Relaxed structures from a DFT study of the reaction SiH2CH3* → SiH2* + CH3* (decomposition of an adsorbed fragment; the group's CH3 moves to a surface Si atom that is two bonds from its site, and its Si atom bonds to a surface Si atom that is bonded to its site) at two neighbouring rebonded atoms at a step's foot (Si-SiH2CH3 and Si-H) on otherwise clean Si(001)-2×1 with rebonded SB steps

They can include metastable forms and reference structures, such as a clean host or a free molecule. Learned potentials proposed many of the starting structures, and made any amorphous part.

A slab (CH70Si205, net moment 2 μB), relaxed in r2SCAN+rVV10 with the first 128 atoms held:
276
Lattice="15.3748 0 0 0 30.7495 0 0 0 25" pbc="T T F"
H 1.922 0.789 6
H 5.766 0.789 6
H 9.609 0.789 6
H 13.453 0.789 6
H 1.922 3.055 6
H 5.766 3.055 6
H 9.609 3.055 6
H 13.453 3.055 6
H 1.922 4.633 6
H 5.766 4.633 6
H 9.609 4.633 6
H 13.453 4.633 6
H 1.922 6.899 6
H 5.766 6.899 6
H 9.609 6.899 6
H 13.453 6.899 6
H 1.922 8.476 6
H 5.766 8.476 6
H 9.609 8.476 6
H 13.453 8.476 6
H 1.922 10.742 6
H 5.766 10.742 6
H 9.609 10.742 6
H 13.453 10.742 6
H 1.922 12.32 6
H 5.766 12.32 6
H 9.609 12.32 6
H 13.453 12.32 6
H 1.922 14.586 6
H 5.766 14.586 6
H 9.609 14.586 6
H 13.453 14.586 6
H 1.922 16.164 6
H 5.766 16.164 6
H 9.609 16.164 6
H 13.453 16.164 6
H 1.922 18.43 6
H 5.766 18.43 6
H 9.609 18.43 6
H 13.453 18.43 6
H 1.922 20.007 6
H 5.766 20.007 6
H 9.609 20.007 6
H 13.453 20.007 6
H 1.922 22.273 6
H 5.766 22.273 6
H 9.609 22.273 6
H 13.453 22.273 6
H 1.922 23.851 6
H 5.766 23.851 6
H 9.609 23.851 6
H 13.453 23.851 6
H 1.922 26.117 6
H 5.766 26.117 6
H 9.609 26.117 6
H 13.453 26.117 6
H 1.922 27.695 6
H 5.766 27.695 6
H 9.609 27.695 6
H 13.453 27.695 6
H 1.922 29.961 6
H 5.766 29.961 6
H 9.609 29.961 6
H 13.453 29.961 6
Si 1.922 1.922 6.968
Si 5.766 1.922 6.968
Si 9.609 1.922 6.968
Si 13.453 1.922 6.968
Si 1.922 5.766 6.968
Si 5.766 5.766 6.968
Si 9.609 5.766 6.968
Si 13.453 5.766 6.968
Si 1.922 9.609 6.968
Si 5.766 9.609 6.968
Si 9.609 9.609 6.968
Si 13.453 9.609 6.968
Si 1.922 13.453 6.968
Si 5.766 13.453 6.968
Si 9.609 13.453 6.968
Si 13.453 13.453 6.968
Si 1.922 17.297 6.968
Si 5.766 17.297 6.968
Si 9.609 17.297 6.968
Si 13.453 17.297 6.968
Si 1.922 21.14 6.968
Si 5.766 21.14 6.968
Si 9.609 21.14 6.968
Si 13.453 21.14 6.968
Si 1.922 24.984 6.968
Si 5.766 24.984 6.968
Si 9.609 24.984 6.968
Si 13.453 24.984 6.968
Si 1.922 28.828 6.968
Si 5.766 28.828 6.968
Si 9.609 28.828 6.968
Si 13.453 28.828 6.968
Si 0 1.922 8.327
Si 3.844 1.922 8.327
Si 7.687 1.922 8.327
Si 11.531 1.922 8.327
Si 0 5.766 8.327
Si 3.844 5.766 8.327
Si 7.687 5.766 8.327
Si 11.531 5.766 8.327
Si 0 9.609 8.327
Si 3.844 9.609 8.327
Si 7.687 9.609 8.327
Si 11.531 9.609 8.327
Si 0 13.453 8.327
Si 3.844 13.453 8.327
Si 7.687 13.453 8.327
Si 11.531 13.453 8.327
Si 0 17.297 8.327
Si 3.844 17.297 8.327
Si 7.687 17.297 8.327
Si 11.531 17.297 8.327
Si 0 21.14 8.327
Si 3.844 21.14 8.327
Si 7.687 21.14 8.327
Si 11.531 21.14 8.327
Si 0 24.984 8.327
Si 3.844 24.984 8.327
Si 7.687 24.984 8.327
Si 11.531 24.984 8.327
Si 0 28.828 8.327
Si 3.844 28.828 8.327
Si 7.687 28.828 8.327
Si 11.531 28.828 8.327
Si 0.004 3.845 9.615
Si 3.859 3.842 9.641
Si 7.683 3.838 9.617
Si 11.523 3.844 9.625
Si 3.821 11.531 9.587
Si 7.696 11.53 9.585
Si 11.524 11.516 9.641
Si 15.367 11.514 9.643
Si 3.862 26.914 9.615
Si 7.669 26.914 9.615
Si 11.551 26.914 9.614
Si 15.359 26.915 9.616
Si 3.862 15.378 9.672
Si 7.675 15.378 9.672
Si 11.556 15.374 9.675
Si 15.357 15.374 9.679
Si 3.869 19.219 9.714
Si 7.659 19.219 9.715
Si 11.56 19.217 9.717
Si 15.345 19.216 9.718
Si 3.864 23.061 9.673
Si 7.667 23.06 9.674
Si 11.552 23.06 9.674
Si 15.355 23.061 9.673
Si 3.822 7.703 9.778
Si 7.71 7.706 9.776
Si 11.531 7.719 9.805
Si 15.373 7.721 9.808
Si 0.002 30.729 9.781
Si 3.846 30.729 9.788
Si 7.687 30.728 9.784
Si 11.529 30.729 9.781
Si 5.76 11.655 10.818
Si 1.923 3.883 10.942
Si 9.596 3.877 10.937
Si 13.455 3.913 10.933
Si 1.937 11.437 10.93
Si 9.572 11.43 10.923
Si 1.924 26.959 10.874
Si 9.611 26.952 10.868
Si 5.784 3.864 10.967
Si 13.446 11.554 10.969
Si 1.927 15.343 10.975
Si 9.615 15.341 10.971
Si 1.921 19.206 11.023
Si 9.609 19.215 11.02
Si 1.922 23.083 10.966
Si 9.609 23.074 10.966
Si 5.766 26.874 10.962
Si 13.455 26.872 10.96
Si 5.766 7.749 11.149
Si 5.77 15.442 11.066
Si 13.455 15.402 11.089
Si 5.765 23.025 11.083
Si 13.454 23.02 11.081
Si 5.764 19.228 11.179
Si 13.451 19.206 11.191
Si 1.918 30.693 11.224
Si 5.77 30.679 11.23
Si 9.611 30.689 11.219
Si 13.453 30.671 11.213
Si 1.924 7.744 11.265
Si 9.607 7.737 11.262
Si 13.451 7.745 11.258
Si 9.604 13.35 12.194
Si 1.931 13.355 12.197
Si 1.925 25.066 12.185
Si 9.612 25.061 12.178
Si 5.761 9.886 12.254
Si 5.766 13.469 12.297
Si 1.923 17.247 12.329
Si 9.614 17.249 12.317
Si 1.922 21.176 12.309
Si 9.61 21.174 12.32
Si 5.768 24.99 12.35
Si 13.456 24.987 12.348
Si 1.939 2.009 12.431
Si 5.792 1.997 12.443
Si 9.57 2.003 12.426
Si 13.451 1.998 12.417
Si 5.814 5.725 12.429
Si 13.437 13.437 12.363
Si 1.83 5.679 12.464
Si 9.652 5.666 12.452
Si 13.454 5.676 12.486
Si 1.922 28.635 12.521
Si 5.767 28.611 12.541
Si 9.609 28.628 12.518
Si 13.453 28.61 12.541
Si 1.985 9.785 12.636
Si 9.554 9.784 12.625
Si 13.445 9.832 12.555
Si 13.445 17.246 12.581
Si 5.763 17.277 12.561
Si 5.766 21.178 12.567
Si 13.455 21.17 12.563
Si 0 3.04 13.203
Si 11.515 3.03 13.187
Si 3.861 2.74 13.524
Si 3.839 5.05 13.486
Si 3.827 13.043 13.548
Si 7.687 2.72 13.602
Si 0.049 13.049 13.579
Si 7.696 13.009 13.551
Si 11.462 13.069 13.599
Si 0.051 25.38 13.568
Si 3.798 25.382 13.57
Si 7.744 25.377 13.565
Si 11.483 25.375 13.566
Si 7.719 5.126 13.686
Si 7.505 10.54 13.732
Si 0.018 10.586 13.719
Si 4.028 10.575 13.737
Si 7.702 27.849 13.686
Si 0.014 27.854 13.689
Si 3.832 27.857 13.688
Si 11.516 27.852 13.687
Si 11.54 5.23 13.837
Si 11.507 10.58 13.77
Si 0.103 17.126 13.834
Si 3.747 17.142 13.829
Si 11.414 17.104 13.841
Si 7.787 17.186 13.813
Si 0.109 21.276 13.812
Si 3.734 21.273 13.811
Si 7.792 21.286 13.827
Si 11.431 21.274 13.821
Si 15.344 5.241 13.879
Si 8.575 15.015 14.507
Si 3.099 15.006 14.739
Si 0.778 23.41 14.714
Si 3.062 23.409 14.703
Si 10.745 23.407 14.714
Si 0.793 15.002 14.75
Si 0.798 19.203 14.774
Si 3.064 19.207 14.803
Si 8.48 19.232 14.82
Si 10.759 19.2 14.797
Si 8.448 23.415 14.754
Si 10.817 15.008 14.909
H 5.737 8.386 15.242
H 11.534 10.101 15.182
Si 5.759 9.879 15.266
C 7.734 5.782 15.449
H 7.803 6.873 15.438
H 8.598 5.39 15.989
H 6.825 5.5 15.983
H 5.773 10.314 16.694

A slab (CH70Si205), relaxed in r2SCAN+rVV10 with the first 128 atoms held:
276
Lattice="15.3748 0 0 0 30.7495 0 0 0 25" pbc="T T F"
H 1.922 0.789 6
H 5.766 0.789 6
H 9.609 0.789 6
H 13.453 0.789 6
H 1.922 3.055 6
H 5.766 3.055 6
H 9.609 3.055 6
H 13.453 3.055 6
H 1.922 4.633 6
H 5.766 4.633 6
H 9.609 4.633 6
H 13.453 4.633 6
H 1.922 6.899 6
H 5.766 6.899 6
H 9.609 6.899 6
H 13.453 6.899 6
H 1.922 8.476 6
H 5.766 8.476 6
H 9.609 8.476 6
H 13.453 8.476 6
H 1.922 10.742 6
H 5.766 10.742 6
H 9.609 10.742 6
H 13.453 10.742 6
H 1.922 12.32 6
H 5.766 12.32 6
H 9.609 12.32 6
H 13.453 12.32 6
H 1.922 14.586 6
H 5.766 14.586 6
H 9.609 14.586 6
H 13.453 14.586 6
H 1.922 16.164 6
H 5.766 16.164 6
H 9.609 16.164 6
H 13.453 16.164 6
H 1.922 18.43 6
H 5.766 18.43 6
H 9.609 18.43 6
H 13.453 18.43 6
H 1.922 20.007 6
H 5.766 20.007 6
H 9.609 20.007 6
H 13.453 20.007 6
H 1.922 22.273 6
H 5.766 22.273 6
H 9.609 22.273 6
H 13.453 22.273 6
H 1.922 23.851 6
H 5.766 23.851 6
H 9.609 23.851 6
H 13.453 23.851 6
H 1.922 26.117 6
H 5.766 26.117 6
H 9.609 26.117 6
H 13.453 26.117 6
H 1.922 27.695 6
H 5.766 27.695 6
H 9.609 27.695 6
H 13.453 27.695 6
H 1.922 29.961 6
H 5.766 29.961 6
H 9.609 29.961 6
H 13.453 29.961 6
Si 1.922 1.922 6.968
Si 5.766 1.922 6.968
Si 9.609 1.922 6.968
Si 13.453 1.922 6.968
Si 1.922 5.766 6.968
Si 5.766 5.766 6.968
Si 9.609 5.766 6.968
Si 13.453 5.766 6.968
Si 1.922 9.609 6.968
Si 5.766 9.609 6.968
Si 9.609 9.609 6.968
Si 13.453 9.609 6.968
Si 1.922 13.453 6.968
Si 5.766 13.453 6.968
Si 9.609 13.453 6.968
Si 13.453 13.453 6.968
Si 1.922 17.297 6.968
Si 5.766 17.297 6.968
Si 9.609 17.297 6.968
Si 13.453 17.297 6.968
Si 1.922 21.14 6.968
Si 5.766 21.14 6.968
Si 9.609 21.14 6.968
Si 13.453 21.14 6.968
Si 1.922 24.984 6.968
Si 5.766 24.984 6.968
Si 9.609 24.984 6.968
Si 13.453 24.984 6.968
Si 1.922 28.828 6.968
Si 5.766 28.828 6.968
Si 9.609 28.828 6.968
Si 13.453 28.828 6.968
Si 0 1.922 8.327
Si 3.844 1.922 8.327
Si 7.687 1.922 8.327
Si 11.531 1.922 8.327
Si 0 5.766 8.327
Si 3.844 5.766 8.327
Si 7.687 5.766 8.327
Si 11.531 5.766 8.327
Si 0 9.609 8.327
Si 3.844 9.609 8.327
Si 7.687 9.609 8.327
Si 11.531 9.609 8.327
Si 0 13.453 8.327
Si 3.844 13.453 8.327
Si 7.687 13.453 8.327
Si 11.531 13.453 8.327
Si 0 17.297 8.327
Si 3.844 17.297 8.327
Si 7.687 17.297 8.327
Si 11.531 17.297 8.327
Si 0 21.14 8.327
Si 3.844 21.14 8.327
Si 7.687 21.14 8.327
Si 11.531 21.14 8.327
Si 0 24.984 8.327
Si 3.844 24.984 8.327
Si 7.687 24.984 8.327
Si 11.531 24.984 8.327
Si 0 28.828 8.327
Si 3.844 28.828 8.327
Si 7.687 28.828 8.327
Si 11.531 28.828 8.327
Si 3.854 3.843 9.638
Si 7.68 3.844 9.616
Si 11.526 3.837 9.627
Si 15.373 3.851 9.615
Si -0.001 11.514 9.642
Si 3.826 11.531 9.587
Si 7.703 11.532 9.587
Si 11.532 11.514 9.637
Si 3.861 26.914 9.616
Si 7.669 26.914 9.614
Si 11.55 26.914 9.614
Si 15.357 26.914 9.616
Si 3.86 15.378 9.671
Si 7.67 15.378 9.67
Si 11.551 15.374 9.677
Si 15.356 15.374 9.68
Si 3.871 19.218 9.716
Si 7.66 19.218 9.715
Si 11.56 19.217 9.716
Si 15.347 19.216 9.717
Si 3.864 23.06 9.673
Si 7.667 23.06 9.674
Si 11.552 23.059 9.673
Si 15.354 23.06 9.673
Si 0.008 7.721 9.801
Si 3.825 7.701 9.782
Si 7.701 7.707 9.769
Si 11.532 7.716 9.801
Si 3.845 30.726 9.784
Si 7.694 30.728 9.79
Si 11.529 30.724 9.787
Si 15.368 30.73 9.789
Si 5.764 11.655 10.819
Si 9.595 3.811 10.931
Si 13.454 3.848 10.947
Si 1.917 3.878 10.937
Si 1.943 11.436 10.93
Si 9.586 11.434 10.92
Si 9.609 26.947 10.869
Si 1.922 26.956 10.873
Si 5.779 3.856 10.965
Si 13.453 11.553 10.966
Si 1.926 15.342 10.976
Si 9.607 15.344 10.972
Si 1.922 19.206 11.023
Si 9.61 19.211 11.02
Si 1.921 23.081 10.966
Si 9.61 23.071 10.966
Si 5.766 26.871 10.961
Si 13.452 26.871 10.961
Si 5.765 15.445 11.064
Si 13.452 15.402 11.09
Si 5.765 23.024 11.082
Si 13.453 23.019 11.082
Si 5.77 7.748 11.16
Si 9.6 7.756 11.243
Si 13.458 7.755 11.244
Si 5.765 19.225 11.182
Si 13.453 19.209 11.188
Si 1.918 30.687 11.217
Si 5.768 30.673 11.222
Si 9.616 30.705 11.235
Si 13.448 30.687 11.234
Si 1.926 7.738 11.271
Si 1.934 13.354 12.197
Si 9.602 13.351 12.189
Si 1.922 25.064 12.186
Si 9.61 25.057 12.18
Si 5.765 9.891 12.259
Si 5.767 13.473 12.295
Si 1.924 17.247 12.33
Si 9.607 17.248 12.321
Si 1.921 21.175 12.31
Si 9.609 21.171 12.319
Si 5.767 24.987 12.349
Si 13.451 24.985 12.348
Si 1.933 2.002 12.414
Si 5.789 1.986 12.435
Si 5.815 5.713 12.435
Si 9.57 5.675 12.406
Si 13.444 13.435 12.362
Si 9.676 2.016 12.451
Si 13.348 2.001 12.466
Si 1.824 5.667 12.464
Si 13.566 5.69 12.472
Si 1.922 28.633 12.519
Si 5.768 28.609 12.539
Si 9.61 28.63 12.514
Si 13.449 28.611 12.54
Si 1.989 9.784 12.637
Si 9.538 9.792 12.627
Si 13.454 9.833 12.554
Si 13.451 17.249 12.577
Si 5.766 17.274 12.566
Si 5.766 21.177 12.565
Si 13.452 21.168 12.566
Si 15.336 2.951 13.207
Si 11.563 4.746 13.181
Si 3.854 2.722 13.527
Si 3.835 5.029 13.477
Si 3.831 13.045 13.548
Si 7.707 13.053 13.545
Si 7.717 2.646 13.57
Si 0.054 13.05 13.581
Si 11.466 13.041 13.584
Si 0.047 25.379 13.567
Si 3.796 25.381 13.568
Si 7.741 25.37 13.566
Si 11.478 25.368 13.568
Si 7.701 5.041 13.696
Si 0.024 10.587 13.722
Si 4.029 10.575 13.739
Si 7.499 10.58 13.74
Si 7.705 27.848 13.684
Si 11.514 27.846 13.683
Si 0.011 27.854 13.684
Si 3.832 27.855 13.686
Si 11.504 10.558 13.762
Si 0.105 17.129 13.835
Si 3.748 17.142 13.829
Si 11.419 17.143 13.832
Si 7.789 17.154 13.825
Si 0.108 21.275 13.812
Si 3.735 21.275 13.811
Si 7.792 21.282 13.823
Si 11.426 21.278 13.824
Si 11.517 2.531 13.877
Si 0.003 5.17 13.922
Si 3.097 15.006 14.737
Si 8.43 15.017 14.745
Si 10.727 15.015 14.748
Si 0.777 23.41 14.712
Si 3.061 23.41 14.704
Si 8.463 23.41 14.742
Si 10.761 23.407 14.749
Si 0.791 15.004 14.756
Si 0.795 19.204 14.781
Si 3.062 19.208 14.798
Si 8.463 19.218 14.824
Si 10.748 19.214 14.821
H 5.756 8.389 15.227
H 11.536 10.091 15.179
Si 5.763 9.883 15.267
H 7.842 6.803 15.441
C 7.755 5.714 15.453
H 8.609 5.301 15.992
H 6.843 5.449 15.992
H 5.767 10.303 16.699

A slab (CH70Si205, net moment 2 μB), relaxed in r2SCAN+rVV10 with the first 128 atoms held:
276
Lattice="15.3748 0 0 0 30.7495 0 0 0 25" pbc="T T F"
H 1.922 0.789 6
H 5.766 0.789 6
H 9.609 0.789 6
H 13.453 0.789 6
H 1.922 3.055 6
H 5.766 3.055 6
H 9.609 3.055 6
H 13.453 3.055 6
H 1.922 4.633 6
H 5.766 4.633 6
H 9.609 4.633 6
H 13.453 4.633 6
H 1.922 6.899 6
H 5.766 6.899 6
H 9.609 6.899 6
H 13.453 6.899 6
H 1.922 8.476 6
H 5.766 8.476 6
H 9.609 8.476 6
H 13.453 8.476 6
H 1.922 10.742 6
H 5.766 10.742 6
H 9.609 10.742 6
H 13.453 10.742 6
H 1.922 12.32 6
H 5.766 12.32 6
H 9.609 12.32 6
H 13.453 12.32 6
H 1.922 14.586 6
H 5.766 14.586 6
H 9.609 14.586 6
H 13.453 14.586 6
H 1.922 16.164 6
H 5.766 16.164 6
H 9.609 16.164 6
H 13.453 16.164 6
H 1.922 18.43 6
H 5.766 18.43 6
H 9.609 18.43 6
H 13.453 18.43 6
H 1.922 20.007 6
H 5.766 20.007 6
H 9.609 20.007 6
H 13.453 20.007 6
H 1.922 22.273 6
H 5.766 22.273 6
H 9.609 22.273 6
H 13.453 22.273 6
H 1.922 23.851 6
H 5.766 23.851 6
H 9.609 23.851 6
H 13.453 23.851 6
H 1.922 26.117 6
H 5.766 26.117 6
H 9.609 26.117 6
H 13.453 26.117 6
H 1.922 27.695 6
H 5.766 27.695 6
H 9.609 27.695 6
H 13.453 27.695 6
H 1.922 29.961 6
H 5.766 29.961 6
H 9.609 29.961 6
H 13.453 29.961 6
Si 1.922 1.922 6.968
Si 5.766 1.922 6.968
Si 9.609 1.922 6.968
Si 13.453 1.922 6.968
Si 1.922 5.766 6.968
Si 5.766 5.766 6.968
Si 9.609 5.766 6.968
Si 13.453 5.766 6.968
Si 1.922 9.609 6.968
Si 5.766 9.609 6.968
Si 9.609 9.609 6.968
Si 13.453 9.609 6.968
Si 1.922 13.453 6.968
Si 5.766 13.453 6.968
Si 9.609 13.453 6.968
Si 13.453 13.453 6.968
Si 1.922 17.297 6.968
Si 5.766 17.297 6.968
Si 9.609 17.297 6.968
Si 13.453 17.297 6.968
Si 1.922 21.14 6.968
Si 5.766 21.14 6.968
Si 9.609 21.14 6.968
Si 13.453 21.14 6.968
Si 1.922 24.984 6.968
Si 5.766 24.984 6.968
Si 9.609 24.984 6.968
Si 13.453 24.984 6.968
Si 1.922 28.828 6.968
Si 5.766 28.828 6.968
Si 9.609 28.828 6.968
Si 13.453 28.828 6.968
Si 0 1.922 8.327
Si 3.844 1.922 8.327
Si 7.687 1.922 8.327
Si 11.531 1.922 8.327
Si 0 5.766 8.327
Si 3.844 5.766 8.327
Si 7.687 5.766 8.327
Si 11.531 5.766 8.327
Si 0 9.609 8.327
Si 3.844 9.609 8.327
Si 7.687 9.609 8.327
Si 11.531 9.609 8.327
Si 0 13.453 8.327
Si 3.844 13.453 8.327
Si 7.687 13.453 8.327
Si 11.531 13.453 8.327
Si 0 17.297 8.327
Si 3.844 17.297 8.327
Si 7.687 17.297 8.327
Si 11.531 17.297 8.327
Si 0 21.14 8.327
Si 3.844 21.14 8.327
Si 7.687 21.14 8.327
Si 11.531 21.14 8.327
Si 0 24.984 8.327
Si 3.844 24.984 8.327
Si 7.687 24.984 8.327
Si 11.531 24.984 8.327
Si 0 28.828 8.327
Si 3.844 28.828 8.327
Si 7.687 28.828 8.327
Si 11.531 28.828 8.327
Si 3.841 3.833 9.615
Si 11.531 3.833 9.615
Si 0 3.854 9.615
Si 7.687 3.852 9.615
Si 3.898 11.526 9.636
Si 7.673 11.525 9.627
Si 11.523 11.525 9.636
Si 15.354 11.525 9.619
Si 3.863 26.915 9.615
Si 7.669 26.915 9.614
Si 11.553 26.915 9.613
Si 15.36 26.915 9.615
Si 3.863 15.377 9.678
Si 7.656 15.375 9.681
Si 11.541 15.375 9.682
Si 15.353 15.374 9.681
Si 3.875 19.22 9.714
Si 7.662 19.221 9.714
Si 11.573 19.225 9.707
Si 15.359 19.221 9.711
Si 3.864 23.062 9.671
Si 7.668 23.061 9.673
Si 11.557 23.062 9.671
Si 15.359 23.062 9.672
Si 3.817 7.689 9.768
Si 7.681 7.704 9.773
Si 11.548 7.69 9.77
Si 15.369 7.712 9.784
Si 0.001 30.734 9.795
Si 3.844 30.725 9.784
Si 7.688 30.733 9.795
Si 11.531 30.725 9.784
Si 1.921 3.843 10.94
Si 5.764 3.831 10.937
Si 9.609 3.831 10.937
Si 13.453 3.845 10.94
Si 1.931 11.475 10.857
Si 9.582 11.477 10.926
Si 1.925 26.963 10.874
Si 9.612 26.959 10.866
Si 5.809 11.554 11.02
Si 13.442 11.569 10.962
Si 1.923 15.349 10.976
Si 9.594 15.356 10.983
Si 1.929 19.21 11.024
Si 9.624 19.246 11.001
Si 1.925 23.087 10.967
Si 9.615 23.089 10.96
Si 5.766 26.878 10.961
Si 13.456 26.88 10.959
Si 5.757 15.403 11.099
Si 13.444 15.413 11.089
Si 5.765 23.03 11.078
Si 13.46 23.031 11.079
Si 1.906 7.731 11.227
Si 5.728 7.707 11.177
Si 9.632 7.687 11.174
Si 13.454 7.752 11.233
Si 5.767 19.222 11.182
Si 13.467 19.231 11.172
Si 1.928 30.708 11.231
Si 5.761 30.687 11.231
Si 9.615 30.704 11.23
Si 13.448 30.692 11.23
Si 1.931 13.356 12.183
Si 1.927 25.07 12.186
Si 9.616 25.072 12.178
Si 9.553 13.383 12.255
Si 1.931 17.252 12.332
Si 9.611 17.295 12.294
Si 1.928 21.18 12.31
Si 9.62 21.198 12.317
Si 5.769 24.994 12.347
Si 13.458 24.996 12.346
Si 5.861 5.675 12.44
Si 9.504 5.667 12.445
Si 13.424 13.449 12.368
Si 5.778 13.457 12.418
Si 2.029 2.012 12.461
Si 5.66 1.998 12.459
Si 9.715 2.006 12.462
Si 13.348 2.005 12.457
Si 1.81 5.677 12.459
Si 13.555 5.685 12.458
Si 5.704 9.723 12.494
Si 9.613 9.703 12.468
Si 1.911 9.808 12.498
Si 13.439 9.838 12.54
Si 1.928 28.643 12.518
Si 5.763 28.617 12.538
Si 9.615 28.638 12.514
Si 13.452 28.621 12.537
Si 5.781 17.273 12.573
Si 13.47 17.28 12.551
Si 5.769 21.185 12.561
Si 13.464 21.184 12.56
Si -0.001 2.903 13.194
Si 7.685 2.905 13.19
Si 3.839 4.78 13.187
Si 11.53 4.78 13.19
Si 3.785 13.002 13.588
Si 11.459 13.035 13.621
Si 0.046 13.059 13.563
Si 0.053 25.387 13.567
Si 3.8 25.387 13.569
Si 7.744 25.395 13.559
Si 11.487 25.392 13.562
Si 11.474 10.522 13.724
Si 0.007 10.594 13.685
Si 0.016 27.862 13.679
Si 3.832 27.86 13.69
Si 7.705 27.863 13.678
Si 11.519 27.861 13.686
Si 7.665 9.75 13.758
Si 3.811 10.495 13.76
Si 7.738 13.493 13.753
Si 0.107 17.142 13.829
Si 3.755 17.134 13.834
Si 11.444 17.24 13.791
Si 7.822 17.264 13.818
Si 0.116 21.281 13.812
Si 3.742 21.284 13.813
Si 11.443 21.319 13.817
Si 7.795 21.353 13.81
Si 3.845 2.555 13.909
Si 11.533 2.554 13.909
Si 7.68 5.142 13.894
Si 15.369 5.132 13.908
Si 10.555 15.105 14.492
Si 3.051 14.997 14.719
Si 0.782 23.416 14.711
Si 3.066 23.417 14.706
Si 10.77 23.44 14.745
Si 0.755 15.012 14.763
Si 0.789 19.211 14.793
Si 3.055 19.208 14.777
Si 8.47 19.315 14.8
Si 10.76 19.278 14.837
Si 8.463 23.456 14.761
H 11.472 10.045 15.137
Si 7.74 11.605 15.148
Si 8.349 15.334 15.109
H 3.736 8.745 15.509
C 3.761 9.837 15.522
H 2.868 10.196 16.037
H 8.982 11.602 15.972
H 4.639 10.156 16.086
H 6.572 11.676 16.071
